compound  symmetry  case  theory  remark  result
bare W(110) against amorphous Si3N4 having 4.3 NH2 and 4.3 NH sites per nm²  -  initial uptake of MoCl5 after the inhibitor butyl(dimethylamino)dimethylsilane (100 Pa; a layer with a one-molecule gap in each cell wherever it stays), precursor partial pressure 10 Pa  transition-state theory on rev-vdW-DF2//r²SCAN+rVV10 (no better than guessing on published processes)  this method missed its lab check on sticking probabilities; first steps on ideal surfaces, not a film's selectivity; one patch of a glass that a learned potential made; the slab has a lower form; this approach missed its lab check on selectivity; uptake on Si3N4 may be too high; uptake on W(110) is rough  log10(R_W(110)/R_Si3N4) for uptake at 250 °C 0.0; log10(R_W(110)/R_Si3N4) for uptake at 400 °C 0.5
first transition state in the aqueous oxidation of the Si-Si bond of Si(SiH3)2(OH)-SiH3 (a cluster model of silicon) by HO2⁻  -  1 further explicit water, etchant at 1 mol/L, multistep oxidation; at this point: Si-O forms  B3LYP-D4/C-PCM  -  Si–Si distance to the leaving group 2.346 Å; imaginary-mode frequency νi (magnitude) 47 1/cm; Si-O distance (forming bond) 2.490 Å; ∠(incoming group···central atom–leaving group) 75 deg
Mo(110) (clean surface)  -  reaction MoOF4 → MoOF4* (between the inhibitors) at a full inhibitor layer of butanethiol (bound by BuSH → C4H9S* + ½ H2; 5.9 per nm²), less one molecule per cell,, 1.54 nm² periodic slab, gas held at 10 Pa  transition-state theory on r²SCAN+rVV10  not checked against measurements; from a constrained structure, not a true saddle; the adsorbed precursor is ionized, so this holds only at about one per cell; the inhibitors move aside, over an unknown barrier; the top may be a constrained point on the way into the layer; with estimated vibrations  base-10 logarithm of the Arrhenius A factor for reaction from the adsorbed precursor state in s⁻¹ at 400 °C 12.2; base-10 logarithm of the unimolecular rate constant from the adsorbed state in s⁻¹ at 400 °C 9.4
gaseous Ti(NMe2)⁻  -  triplet, anion of: (dimethylamido)titanium  ωB97M-V//ωB97X-D3(BJ)  the singlet is spin-contaminated, so the true gap is probably about twice this  S–T gap E_singlet − E_triplet (without ZPVE) 0.40 eV
hydroxylated monoclinic ZrO2(-111), with 4.5 bridging OH per nm²  -  band of the O-H stretch of OH bonded to two Zr (4 modes per cell) at the reacting site before the step O-H* + MoO2Cl2 → O-MoO2Cl* + HCl, 1.3 nm² cell  rev-vdW-DF2  not checked against measurements  absolute IR intensity A per cell (E-field perpendicular to the surface) 30 km/mol
beta-Si3N4  -  Au replacing Si, spin magnetic moments of 1 and 0 μB in charge states -2 and -3, respectively  HISS  such values missed their lab check  vertical luminescence energy for conduction-band electron capture, initial defect charge -2 1.73 eV; vertical photoionization energy for electron emission from charge state -3 3.66 eV; vertical luminescence energy for valence-band hole capture, initial defect charge -3 2.97 eV; E_abs for hole photoemission to the valence band from q = -2 (vertical) 4.89 eV
NiSi(010) (clean surface, Pnma indexing, b = shortest axis)  -  surface Ni atom (bonded to 4 Si, and to N of the adsorbate; 0.2 Å above the adsorbate-free surface's top heavy atom) beside intact adsorbed NF3, θ = 0.89 nm⁻²  RPBE ΔSCF on r²SCAN+rVV10 geometries  its lab check passed, but had no case like this; the thin slab distorts; the surface is metastable, as it has a lower form; at best metastable, as a reacted form is lower  Ni 2p3/2 CLS relative to the substrate component -0.69 eV
decomposition of surface-bound CH3CH2I to surface-bound CH3CHI and hydrogen adatom on Cu(111)  -  -  harmonic transition-state theory on rev-vdW-DF2  this method missed its lab check on barriers  log10 of the forward rate constant in s⁻¹ at 200 °C -1.7; log10 of the forward rate constant in s⁻¹ at 300 °C 0.8; log10 of the forward rate constant in s⁻¹ at 400 °C 2.5; lg(k_rev/s⁻¹) at 300 °C, site-normalised, unit coverages 6.3; reactive sticking coefficient at 300 °C (log10) -9.7
Al in place of one Ti atom 1.0 Å below the Si-terminated C49-TiSi2(021) surface  -  axes a < c < b, Al relaxes off the site  r²SCAN+rVV10 on rescaled rev-vdW-DF2 geometries  the same calculation in rev-vdW-DF2 missed its lab check on pure metals; the real surface would probably be partly covered by its own adatoms  substitution energy of Al for Ti relative to bulk Al and bulk Ti 2.36 eV
Mg-Hf co-doped wurtzite AlN with 12.5% Mg and 12.5% Hf on the cation sites  -  σ = 0, Al36Mg6Hf6N48 SQS (one configuration), homogeneous P reversal, wurtzite → h-BN-like → inverted wurtzite  DFT-PBEsol  not checked against measurements  polarization switching barrier 89.8 meV per formula unit; end-point energy difference of the switching path (final minus initial) at fixed dopant arrangement -6.5 meV per formula unit; spontaneous polarization Ps (half the switched charge along c) 117.4 μC cm⁻²
Co(0001) (clean) vs. a-SiO2 (4.1 OH nm⁻²)  -  initial uptake of HfCl4 after the inhibitor aniline (100 Pa; a layer with a one-molecule gap in each cell wherever it stays), precursor partial pressure 10 Pa  transition-state theory on r²SCAN+rVV10 (no better than guessing on published processes)  this method missed its lab check on sticking probabilities; first steps on ideal surfaces, not a film's selectivity; one patch of a glass that a learned potential made; the slab has a lower form; this approach missed its lab check on selectivity; uptake on Co(0001) may be too high  log10(R_Co(0001)/R_SiO2) for uptake at 150 °C 0.0; log10(R_Co(0001)/R_SiO2) for uptake at 250 °C 0.0; log10(R_Co(0001)/R_SiO2) for uptake at 350 °C 0.0
amorphous gallium zinc oxide with an atomic Ga:Zn ratio of 2:1  -  O atom (bonded to 1 Ga and 2 Zn at 1.80 to 1.93 Å) (the highest in coupling of 3 such), pristine structure from quench run 2  DFT-r2SCAN  such values missed their lab check; a learned potential made the glass  C_Q(¹⁷O) 5.84 MHz; EFG tensor asymmetry 0.10
SiC  P6_3mc, no. 186  4H polytype, uniaxial strain perpendicular to (0001), fixed lateral lattice parameters  DFT-r2SCAN  -  energy relative to the unstrained structure at 1.2% tensile strain 2.6 meV/atom; energy relative to the unstrained structure at 3% tensile strain 15.8 meV/atom; energy relative to the unstrained structure at 6% tensile strain 60.2 meV/atom; energy relative to the unstrained structure at 9% tensile strain 127.1 meV/atom; energy relative to the unstrained structure at 12% tensile strain 210.2 meV/atom; energy relative to the unstrained structure at 15% tensile strain 301.5 meV/atom
amorphous Al2O3 with 7.2 OH per 100 Å² of surface  -  MoCl5 adsorbed on a full inhibitor layer of hexanethiol (bound by HexSH + OH* → C6H13S* + H2O; 4.5 per nm²), less one molecule per cell,, A = 1.11 nm² per cell  r²SCAN+rVV10  not checked against measurements; includes a rearrangement of the surface; one patch of a glass that a learned potential made; the slab has a lower form  adsorption energy for molecular (undissociated) adsorption, negative if favourable -0.90 eV
gaseous ReMe  -  name: methylrhenium  ωB97M-V//ωB97X-D3(BJ)  not checked against measurements  ionization energy (adiabatic) 7.29 eV; vertical electron affinity EA_v 0.39 eV; adiabatic EA 0.52 eV; anion vertical detachment energy 0.69 eV
the gas-phase dissociation LaCl3(SMe2)⁺ → LaCl2(SMe2) + Cl⁺  -  -  ωB97M-V//ωB97X-D3(BJ)  not checked against measurements  energy of dissociation at 0 K 9.75 eV
amorphous InGaZnO4 with 6.9 OH per nm²  -  reaction O-H* + Si(OEt)4 → O-Si(OEt)3* + EtOH (first ligand exchange), 1.16 nm² cell  RPBE//r²SCAN+rVV10  not checked against measurements; a more strongly bound state lies off this path; one patch of a glass that a learned potential made  adsorption energy before reaction, E(adsorbed) − E(separated) 0.28 eV
Ru(0001), with a quarter layer of O in hcp hollows (2×2)  -  C atom (bonded to 2 O) of intact adsorbed CO2, coverage 0.99 per nm²  PBEsol ΔSCF on r²SCAN+rVV10 geometries  not checked against measurements  C 1s BE shift from C with 2 bonded O neighbors in CO2 vapor (WF of the adsorbate-free surface added) -3.04 eV
amorphous mixed oxide of indium, gallium and zinc in the atomic proportions 3:1:1  -  O atom (bonded to 3 In and 1 Zn; 3.03 Å from the defect) at an O vacancy holding one H (charge +1; as H on metal; the missing O was bonded to 2 In and 2 Zn; nearest metals Zn at 2.0 Å, In at 2.1 Å, In at 2.4 Å, Zn at 2.6 Å and Zn at 3.1 Å)  DFT-r2SCAN  such values missed their lab check; a learned potential made the glass  C_Q(¹⁷O) 3.19 MHz; EFG tensor asymmetry 0.58
decomposition of surface-bound NHN to surface-bound NH and nitrogen adatom on Ir(111)  -  -  optB88-vdW//rev-vdW-DF2  the same calculation in rev-vdW-DF2 missed its lab check  ETS − EIS, with the adsorbed reactant as initial state 1.25 eV
gas-phase reaction Al(N(CH3)2)(C2H5)2 → Al(N(CH3)2)(C2H5) + C2H5  -  -  a collision-limit estimate on PBE0-D3(BJ) with Lindemann falloff  not checked against measurements  decadic logarithm of the maximum rate coefficient in s⁻¹ at 300 °C in 100 Pa of N2 -8.1
gallium dangling bond back-bonded to three nitrogen atoms near the interface of SiO2 on polar Al0.25Ga0.75N faces  -  within Al0.25Ga0.75N at 0.6 Å from interface 1, formed by SiO2 and the metal-polar (0001) surface of Al0.25Ga0.75N  HISS  one site in one model; the same calculation in HSE06 failed its lab check on Si and SiC  (+1/0) charge transition level above the VBM of Al0.25Ga0.75N 3.58 eV; (0/-1) charge transition level above the VBM of Al0.25Ga0.75N 4.25 eV
gas-phase dissociation AlMe2Et → AlMe2 + C2H5  -  -  PBE0-D3(BJ)//ωB97X-D3(BJ)  not checked against measurements  0 K bond dissociation energy 3.10 eV
amorphous SiO2 with 4.1 OH per 100 Å² of surface  -  reaction [C2H3O2]* + Hf(MeCp)2Me2 → Me* + [C2H3O2]Hf(MeCp)2Me (Hf(MeCp)2Me2 = dimethylbis(methylcyclopentadienyl)hafnium) at a full inhibitor layer of acetic acid (bound by AcOH + OH* → C2H3O2* + H2O; 3.4 per nm²), 1.45 nm² periodic slab, gas held at 10 Pa  transition-state theory on rev-vdW-DF2//r²SCAN+rVV10  not checked against measurements; an unconfirmed saddle; one patch of a glass that a learned potential made; the slab has a lower form; with estimated vibrations  Arrhenius activation energy for reaction from the adsorbed state (250 °C) 1.39 eV; base-10 logarithm of the unimolecular rate constant from the adsorbed state in s⁻¹ at 250 °C -1.0; log kb (base 10, backward reaction, s⁻¹) at 250 °C -6.6; log10 of the reactive sticking coefficient at 250 °C -12.8
bromine–silver neutral-atom pair in isolation  -  lowest-energy state found, zero impact parameter, as a function of c.m. collision energy  scalar-relativistic PBE0  not checked against measurements  apsis of the collision at 1000 eV 0.655 Å; apsis of the collision at 3000 eV 0.4669 Å
amorphous mixed oxide of indium, gallium and zinc in the atomic proportions 1:1:2  -  O vacancy holding one H (charge 0; as H on metal; the missing O was bonded to 1 In and 2 Zn; nearest metals Zn at 1.8 Å, Zn at 2.2 Å, Zn at 2.8 Å, In at 3.0 Å and Zn at 3.3 Å)  LAK on r²SCAN geometries  not checked against measurements; a learned potential made the glass; it may ionize in a larger cell; this form is never the stable one in HSE06  root-mean-square width of the entire electron spin resonance spectrum arising from indium, gallium and hydrogen hyperfine interactions 283.8 mT; rms width of the whole ESR spectrum from In, Ga and H hyperfine coupling with the dominant nucleus omitted 98.3 mT; normalized participation ratio of the spin density (~160-atom cell) 0.055
HfZrO4 (hafnium zirconium oxide)  Pc, no. 7  Y replacing Hf, spin magnetic moments of 1 and 0 μB in charge states 0 and -1, respectively  HSE06 + one-dimensional multiphonon theory  the same atoms are lower as another defect; the host also self-traps holes; from an extrapolated curve; near or past the s-wave limit, so it only shows fast capture; such values missed their lab check badly, and real capture can be far faster  hole-capture cross section of the -1 charge state at 300 K, direct multiphonon process 5.6e-14 cm²; hole-capture cross section of the -1 charge state at 150 K, direct multiphonon process 6.2e-14 cm²; hole-capture cross section of the -1 charge state at 450 K, direct multiphonon process 5.1e-14 cm²; nonradiative hole capture coefficient at 300 K, direct multiphonon emission, for a centre initially in charge state -1 4.1e-07 cm³/s; local Arrhenius activation energy of the cross-section for capturing a hole at charge -1, near 300 K 0.00 eV
one molecule of NH3 on freestanding holey graphene with one carbon hexagon removed and the 6 C atoms bordering the hole exchanged for O  -  at the transition state for permeation  r²SCAN+rVV10  -  aperture widening (avg. in-plane shift of nearest atoms away from guest) 0.03 Å; largest atomic shift in the 2D host lattice 0.03 Å; distortion energy of the sheet 0.02 eV; total spin magnetic moment 0.00 Bohr magnetons
ZrO2 (polar orthorhombic, No. 29) doped with In and Nb on 3.12% and 3.12% of the cation sites respectively  -  zero stress, single Zr30InNbO64 SQS, homogeneous polarization switching via Pbcm, O ions crossing the cation planes  HSE06 on r²SCAN+rVV10 geometries  -  computed band gap (at the transition state) 4.80 eV
Ruddlesden-Popper Sr2TiO4 with 2 Sn for Ti in 4 formula units  -  lowest arrangement found, stress-free, space group P21/c, the ideal Ruddlesden-Popper cell's axes a ≤ b  DFT (LDA)  not checked against measurements  unit cell parameter a 3.931 Å; unit-cell edge length b 3.931 Å; lattice constant c 12.358 Å; V per formula unit 95.50 Å³; mean interoctahedral B–X–B bond angle 174.6 deg
unimolecular decomposition of SeOF2(g) to SeF2(g) and O(g)  -  -  r²SCAN-D4//ωB97X-D3(BJ)  not checked against measurements  0 K bond dissociation energy 4.76 eV
gas-phase reaction SiCl3(NEt2) → SiHCl3 + EtN=CHMe  -  -  transition-state theory on ωB97M-V//PBE0-D3(BJ)  not checked against measurements  log10 k∞ (s⁻¹) at 200 °C -18.7; log10 k∞ (s⁻¹) at 300 °C -13.1; log10 k∞ (s⁻¹) at 400 °C -9.2